compound, system, functional, WBI of the Sn–N bond to ammonia, bond order between tin and coordinated OH⁻ from Wiberg analysis, Sn–O(H2O) WBI
[Sn(NH3)(OH)(H2O)2]⁺ in aqueous solution, "distorted seesaw, singlet", ωB97M-V/SMD//B3LYP-D4 with no outer waters, 0.46, 0.66, 0.21